Calculated properties

tetragonal Nb8Mo (I4/mmm)
functional: HSE
computed E_gap: 0.00 eV

rhombohedral ordered Hg0.25Cd0.75Se (R3m)
functional: r²SCAN
computed E_gap: 0.40 eV

rhombohedral Nb3Ru4Al (R-3m)
functional: HSE
computed E_gap: 0.00 eV

trigonal Cd5HgS4Se2 (P3m1)
functional: HSE
computed E_gap: 1.30 eV

tetragonal TiTa2Ge2 (P4/mbm), +6.75% shear strain between [001] and [100]
functional: rMS-RPBEl
computed E_gap: 0.00 eV

tetragonal Sr3V2Se7 (I4/mmm), at 3 GPa
functional: PBEsol+DMFT
computed E_gap: 0.00 eV

monoclinic bromine (P2_1/c)
functional: HSE06+D3(BJ)
computed E_gap: 2.18 eV

tetragonal oxygen (P4_2/mnm)
functional: HSE06+D3(BJ)
computed E_gap: 4.23 eV

double perovskite barium manganese tungstate (Fm-3m)
functional: HSEsol
remark: not the ground state
computed E_gap: 2.34 eV

monoclinic Ge2Bi2Te5 (Cm), +1.6% biaxial strain in the (100) plane, other dimensions held
functional: evGW0@PBEsol
computed E_gap: 0.46 eV

Ge2Sn3ZnO6 (P4mm), at 2 GPa
functional: GW (G₀W₀@r²SCAN)
computed E_gap: 1.02 eV

monoclinic Al2Ga2N2PAs (Pm)
functional: TPSS
computed E_gap: 0.00 eV

orthorhombic BaCdZnBi2 (Cmc2_1)
functional: r²SCAN
computed E_gap: 0.00 eV

tetragonal zinc aluminum telluride (P-42m)
functional: HSE
computed E_gap: 2.35 eV

triclinic C5H10N10O2 (P-1), at 0.5 GPa
functional: AK13
computed E_gap: 3.93 eV

orthorhombic NbMoCu3Al3 (Pmm2), +2.4% uniaxial strain along [001]
functional: HSE12
computed E_gap: 0.00 eV

tetragonal Cs4RbAuO2Se (P4/mmm)
functional: TASK
computed E_gap: 2.97 eV

orthorhombic red lead (Pbam), +0.5% biaxial strain in the (001) plane
functional: HSE
computed E_gap: 2.06 eV
observed: unstrained Pb3O4 (red lead, P42/mbc): band gap 2.14 eV

cubic perovskite cesium manganese chloride
functional: DD-RSH-CAM
computed E_gap: 6.72 eV

cubic AgInSn (F-43m)
functional: HSE
computed E_gap: 0.00 eV

tetragonal AgLi2PSe4 (I-42m)
functional: LDA
computed E_gap: 1.20 eV

C20H16Br2 (P-1), -0.8% biaxial strain in the (001) plane
functional: HSE06+D3
computed E_gap: 4.21 eV

CsAuC2 (P42/mmc)
functional: TM
computed E_gap: 1.81 eV

tetragonal Y2BiO2 (I4/mmm), +3.6% uniaxial strain along [100], other dimensions held
functional: GGA-PBEsol
computed E_gap: 0.00 eV
observed: unstrained Y2BiO2 (I4/mmm): band gap 0 eV (a metal, no gap)

NiC2O4 (P21/c)
functional: r²SCANh
computed E_gap: 3.87 eV

orthorhombic SnBrI (Pnma), +1.5% biaxial strain in the (001) plane
functional: DD-PBE0
computed E_gap: 3.13 eV

triclinic C4H6N2O4 (P-1), at 3 GPa
functional: PBE0
computed E_gap: 5.28 eV

triclinic C4H4GaI3N2 (P-1)
functional: MVS
computed E_gap: 2.71 eV

monoclinic SnGeAs4Te8 (C2/m)
functional: HSE
computed E_gap: 0.40 eV

orthorhombic SrSnS2 (Amm2)
functional: r²SCAN+rVV10
computed E_gap: 0.46 eV

monoclinic Sb3Al5PAs7 (Pm)
functional: HSE
computed E_gap: 0.00 eV

triclinic Os2Sb2TeS (P-1), -3.6% uniaxial strain along [010], other dimensions held
functional: r²SCAN
computed E_gap: 0.83 eV